compound; symmetry; system; functional; remark; result
gaseous Si(iBu)Cl2; -; name: dichloro(isobutyl)silicon; binary-encounter-Bethe (BEB) theory on Hartree-Fock orbitals with an ωB97M-V threshold; not checked against measurements; "ionization rate constant Kiz for Maxwellian electrons at Te = 2 eV 4.5e-16 m³/s; ionization rate constant Kiz for Maxwellian electrons at Te = 3 eV 3.5e-15 m³/s; ionization rate constant Kiz for Maxwellian electrons at Te = 5 eV 2.4e-14 m³/s; ionization rate constant Kiz for Maxwellian electrons at Te = 10 eV 1.3e-13 m³/s"
adsorbate-free W(110); -; C atom (bonded to 2 H, O and C) of intact adsorbed EtOH, coverage 0.88 × 10¹⁴ cm⁻²; r2SCAN ΔSCF on r2SCAN+rVV10 geometries; its lab check passed, but had no case like this; C 1s core-level binding energy (CLBE, Fermi-level reference, aligned to one measured peak) 286.79 eV
F/Si(100)-(2×1) with F-Si-Si-F dimers; -; "etch step (*Ge)(*Si)SiF2 + HF(g) → (*Ge)SiF3 + *SiH (HF breaking the Si-Si back bond; once the site has reacted with 1 F2; Ge in place of one of the site's Si neighbours), simulation box with 1.18 nm² in-plane area"; rev-vdW-DF2//r2SCAN+rVV10; r2SCAN+rVV10 missed its lab check on barriers; "E_act (adsorbed reactants → TS) 1.34 eV; barrier height relative to the separated reactants 1.04 eV; ΔE‡_rev 2.16 eV; overall activation energy (maximum energy increase from any state to any subsequent state) 1.34 eV"
Hf(NMe2)4 adsorbed on bare anatase TiO2(101); -; molecular adsorption, coverage 0.52 nm⁻²; RPA@PBEsol//r2SCAN+rVV10; "not checked against measurements; partly dissociated, with a bond stretched by over 18%"; E_slab+ads − E_slab − E_ads,free -3.31 eV
CoSi₂(111) (bare, Si-Co-Si termination); -; "surface Si atom (bonded to 3 Co and 2 Si, and to O of the adsorbate; level with the adsorbate-free surface's top heavy atom) beside reacted CF3COOH (split into OH (on Co and Si) and C2F3O (on Co and Si)), coverage 0.91 × 10¹⁴ cm⁻²"; r2SCAN+rVV10; other products may be lower; "smallest bonded Si–Co distance 2.19 angstrom; longest Si–Co bond 2.33 angstrom; d_min(Si–Si) 2.58 angstrom; longest Si–Si bond length 2.59 angstrom; surface–adsorbate Si–O bond length 1.71 angstrom"
Ni₂Ta₉S₆; P-62m; DFT-r2SCAN optimised crystal structure; LAK + Boltzmann transport with a constant mean free path; "the same calculation in r2SCAN missed its lab check; so anisotropic that a polycrystal's value can lie far from the mean"; "ordinary RH at 295 K (H ∥ a, low-field limit, negative if electron-like) -9.17 ×10⁻¹⁰ m³/C; normal Hall coefficient at 295 K in a weak magnetic field parallel to c (negative for n-type conduction) -9.42 ×10⁻¹⁰ m³/C; ordinary Hall effect (OHE) coefficient averaged over orientations at 295 K (weak field, negative for electrons) -9.26 ×10⁻¹⁰ m³/C"
gas-phase reaction Zn(OiPr)2 + NH3 → Zn(NH2)(OiPr) + iPrOH; -; -; transition-state theory on PBE0-D3(BJ); "not checked against measurements; the saddle lies below the separated products; the reactants first form a complex; the barrier from the reactants' complex may be much higher"; "log10 of the rate per molecule in s⁻¹ at a co-reactant partial pressure of 100 Pa and 200 °C 2.9; log10 of the rate per molecule in s⁻¹ at a co-reactant partial pressure of 100 Pa and 300 °C 2.8; log10 of the rate per molecule in s⁻¹ at a co-reactant partial pressure of 100 Pa and 400 °C 2.7"
gas-phase formation of H⁻ and Ga(NH₃) from the loosely held adduct GaH(NH₃)⁻; -; -; ωB97M-V//ωB97X-D3(BJ); "not checked against measurements; the ion is at best metastable; a dipole-bound anion wouldn't show in this basis"; dissociation energy at 0 K 1.96 eV
densified amorphous SiO2; -; one HF molecule, at one cell's bottleneck, in a ring of 10 Si and 10 O atoms, centred 1.78 Å from the nearest atom of the undisturbed glass, closest contact H to O 1.57 Å, at the transition state; r2SCAN+rVV10; the glass is a bond-switching model; "highest harmonic frequency of the guest (host atoms fixed) 3350 cm-1; 2nd highest guest harmonic frequency in the frozen-host approximation 950 cm-1; 3rd highest harmonic normal-mode frequency of the gas species with the glass network fixed 680 cm-1; harmonic vibrational frequency of the guest's 4th highest mode with the glass atoms frozen 350 cm-1; harmonic vibrational frequency of the guest's 5th highest mode with the glass atoms frozen 230 cm-1"
bixbyite diindium trioxide; -; pair made of a gallium substitutional on indium and a native oxygen interstitial (Ga_{In}–Oᵢ), charge +2, on the In site with 6 O at 2.13 to 2.23 Å, atom: In with 6 O at 2.10 to 2.59 Å, 3.5 Å from the defect; r2SCAN meta-GGA; -; "ground-state q_Bader(In) 1.93 e; In Bader charge variation ΔQ with respect to the perfect lattice -0.01 e"
wurtzite AlN with H replacing N at the 180° domain wall on (11-20); -; (11-20) armchair IDB, defect in the +2 charge state, 107 Å² of wall per defect, wall constrained to stay flat while moving; HSE06 on r2SCAN+rVV10 geometries; "not checked against measurements; uncorrected for its images' field, which can attract the wall"; "activation energy of the single wall step that crosses the defect, taken in the easier direction 1.722 eV; activation energy of the single wall step that crosses the defect, taken in the harder direction 1.722 eV; Ea for domain-wall motion past the defect (overall, easy direction) 2.395 eV; overall DW propagation barrier across the defect site (harder direction) 2.395 eV"
α-PbO2-type TiO2 with 1 Sc for Ti and 1 Sb for Ti in 8 formula units; -; lowest arrangement found, stress-free, space group C2; HSE06 on r2SCAN+rVV10 geometries; "not checked against measurements; the α-PbO2-type cell's phonons weren't tested"; calculated band gap Eg 4.0 eV
cyclo[C(CHCH₂)CHCHCHCH](ads) on Ir(211); -; -; RPBE//rev-vdW-DF2; the same calculation in rev-vdW-DF2 missed its lab check; ΔE_form (ref. CH₄(g) and H₂(g)) 7.03 eV
freestanding HfO₂ membrane with (101) faces and 10 cation layers, derived from the polar oIII polymorph (Pca2_1); -; polar c axis, bare surfaces; PBEsol on r2SCAN+rVV10 geometries; "not checked against measurements; it may have no barrier to the lower form; only metastable"; E_vac at the face with positive polarisation charge referenced to E_vac at the face with negative polarisation charge -3.25 eV
amorphous In-Ga-Zn oxide (In:Ga:Zn = 3:1:2); -; "O atom (bonded to 2 In and 1 Zn; 3.40 Å from the defect) at interstitial H (charge +1; as a hydroxyl; nearest metals Zn at 2.3 Å, Ga at 2.4 Å, Zn at 2.7 Å, In at 2.8 Å and Ga at 2.9 Å)"; r2SCAN meta-GGA; "not checked against measurements; a learned potential made the glass; without the cell's charged background, about 0.2 eV higher per unit of positive charge; with the core hole its sign may differ"; "initial-state O 1s core-level binding energy shift relative to the O average in the defect-free film -0.33 eV; initial-state O 1s core-level binding energy shift relative to the same atom in the defect-free structure -0.01 eV"
gas-phase reaction MoO2Br2 + HOSiH2OSiH2OH → MoO(OSiH2OSiH2OH)(OH)Br2; -; "second reactant: a molecular model of a pair of neighbouring silanols; surface modeled: silica"; ωB97X-D3(BJ); another of the model's groups binds in the highest saddle, which may lie too low; "activation entropy ΔS‡ at 298 K and 1 bar for the singlet pathway from isolated reactants -218.2 J/(mol K); zero-point vibrational energy contribution to the enthalpy of activation from separated reactants along the singlet path -3.5 kJ mol⁻¹"
amorphous indium gallium zinc oxide with an atomic ratio of In:Ga:Zn = 1:1:4; -; "In atom (bonded to 4 O; to 5 O without the defect; 2.41 Å from the defect) at an O vacancy (charge 0; the missing O was bonded to 1 In, 1 Ga and 2 Zn; nearest metals Ga at 1.6 Å, Zn at 1.7 Å, In at 2.4 Å, Zn at 2.6 Å and Zn at 3.3 Å)"; HSE06 on r2SCAN geometries; "such values missed their lab check, which had only other elements; a learned potential made the glass"; ¹¹⁵In quadrupolar coupling constant C_Q -212 MHz
Sc-W co-doped m-HfO₂ (P21/c), 6.25 cat% Sc and 3.12 cat% W; -; relaxed lattice parameters and positions (zero stress), one Hf₂₉Sc₂WO₆₄ SQS, no configurational averaging; r2SCAN+rVV10; not checked against measurements; mean high-frequency relative permittivity 4.66
gaseous Mo(iPrCp); -; name: (isopropylcyclopentadienyl)molybdenum; binary-encounter-Bethe (BEB) theory on Hartree-Fock orbitals with an ωB97M-V threshold; "not checked against measurements; Hartree-Fock's electronic state may differ from DFT's"; "ionization rate constant Kiz for Maxwellian electrons at Te = 2 eV 2.4e-15 m³/s; ionization rate constant Kiz for Maxwellian electrons at Te = 3 eV 1.1e-14 m³/s; ionization rate constant Kiz for Maxwellian electrons at Te = 5 eV 4.7e-14 m³/s; ionization rate constant Kiz for Maxwellian electrons at Te = 10 eV 1.9e-13 m³/s"
gas-phase reaction BiH2(SH) → BiH2 + SH; -; -; PBE0-D3(BJ); -; "d(Bi-S) to the leaving ligand in the reactant 2.521 angstrom; total bond order to the leaving ligand (Wiberg-Mayer analysis) 0.95; relaxed stretching force constant of the bond being broken 167 N/m; atoms-in-molecules (AIM) charge on the leaving ligand in the reactant -0.39 e; electronic bond dissociation energy without fragment relaxation 247 kJ mol⁻¹"
Co(CH3NC(CH3)NCH2) adsorbed on Co/Si-terminated CoSi(100) precovered with 6.8 SiCl per nm²; -; slab area 1.17 × 10⁻¹⁴ cm² per cell; RPBE//rev-vdW-DF2; "the same calculation in rev-vdW-DF2 missed its lab check on clean surfaces; the layer has a lower arrangement that the search missed"; formation energy w.r.t. Co(s) + CH₄(g) + NH₃(g) + H₂(g) 6.94 eV
amorphous ternary oxide containing indium and gallium in a mole ratio of 3 to 1; -; "O atom (bonded to 3 In and 1 Ga; 3.58 Å from the defect) at interstitial H (charge -1; as H on metal; nearest metals In at 1.8 Å, In at 1.9 Å, Ga at 3.1 Å, In at 3.2 Å and In at 3.4 Å)"; r2SCAN meta-GGA; "not checked against measurements; a learned potential made the glass; usually not the lowest form at this charge; includes a lasting rearrangement of the glass; without the cell's charged background, about 0.2 eV higher per unit of positive charge; with the core hole its sign may differ"; "initial-state O 1s core-level binding energy shift relative to the O average in the defect-free film 0.18 eV; initial-state O 1s core-level binding energy shift relative to the same atom in the defect-free structure -0.45 eV"
amorphous Si3N4 with 4.3 NH2 and 4.3 NH per nm²; -; "reaction [C2H3O2]* + WCl5 → Cl* + [C2H3O2]WCl4 at a full inhibitor layer of acetic acid (bound by AcOH + NH2* → C2H3O2* + NH3; 4.3 per nm²), 1.16 nm² cell"; r2SCAN+rVV10; "one patch of a glass that a learned potential made; the slab has a lower form"; "reacting W-O distance at the transition state 3.89 angstrom; reacting Cl-Si distance at the transition state 3.75 angstrom; reacting W-Cl distance at the transition state 2.24 angstrom; reacting O-Si distance at the transition state 2.16 angstrom"
wz-GaN:Zn,Ta with 8.33% Zn and 4.17% Ta as percentages of all cation sites; -; relaxed lattice parameters and positions (zero stress), one Ga₄₂Zn₄Ta₂N₄₈ SQS, no configurational averaging; DFT-LDA; the same calculation in r2SCAN+rVV10 missed its lab check; "ordinary component of the high-frequency dielectric tensor, E ⊥ c 5.93; out-of-plane optical dielectric constant (parallel to c) 6.12"